GeSe2 (P41212)
functional: PBEsol0
calculated smallest direct gap: 3.123 eV
lab value: GeSe2 (P21/c): band gap 2.5 eV (crystalline)

CuHgInTe3 (#8)
functional: GGA-PBEsol
modulus of rigidity (Hill average): 18.05 GPa
Young's modulus E in the Hill approximation: 48.06 GPa
Poisson's ratio (Voigt–Reuss–Hill average): 0.331
polycrystalline longitudinal elastic wave velocity vl: 3.248 km s⁻¹
shear sound speed (polycrystalline): 1.633 km s⁻¹
Debye temperature ΘD from the average sound velocity: 173.3 K

K2MoF6 (P-3m1)
functional: DFT-LDA
net magnetization: 0.2 μB/atom

In3NP2 (#156), +1.6% (0001) biaxial strain, out-of-plane dimension fixed
functional: r²SCAN
E_strain: 5.892 meV per atom
avg. in-plane stress (+ = tension): 2.730 GPa

Ni5LiP (#123), under uniaxial strain of +4.5% in the [110] direction
functional: HSE
calculated bandgap: 0.0 eV

Pt3Ni (#123), under uniaxial strain of -0.8% in the [001] direction
functional: PET-OMat-S (machine-learned potential)
V/N: 14 Å³ per atom

Ag2CdSiTe4 (I-4), on the lattice of Ag2ZnSiTe4
functional: HSE
⟨dNN⟩: 2.600 Å
mean distance between the cadmium site and the 4 closest atoms: 2.781 Å

Cd2Ge3O8 (#12), under uniaxial strain of +2.4% in the [100] direction
functional: r²SCAN
remark: doubtful
hole effective mass mh* harmonically averaged over directions: 1.927 m_0

Pb6Se5Te (#164)
functional: PET-OMAD-S (machine-learned potential)
V/N: 29 Å³ per atom

Sc2GeTe4 (#227)
functional: GGA-PBEsol
c44: 8.16 GPa
Poisson's ratio (Voigt–Reuss–Hill average): 0.414
polycrystalline longitudinal elastic wave velocity vl: 3.224 km s⁻¹
shear sound speed (polycrystalline): 1.233 km s⁻¹
Debye temperature ΘD from the average sound velocity: 132.4 K

CuAl2-type dimolybdenum boride
functional: vdW-DF-cx
density of states within about 0.2 eV of the Fermi energy: 0.713 states/eV per atom

Hf3Pt2S7Se3 (P3m1)
functional: r2SCAN0
calculated smallest direct gap: 2.655 eV

CaTiP2O8 (#12)
functional: GGA-PBEsol
ΔEf: -2.8 eV per atom

AgGaSe2O8 (#12)
functional: TPSS
remark: doubtful: it includes the strain energy of another functional's geometry
ΔEf: -0.7 eV per atom

Au2MgSiSeTe3 (#1)
functional: GGA-PBEsol
V/N: 28 Å³ per atom

Rh7Co (#139)
functional: r²SCAN
V/N: 13 Å³ per atom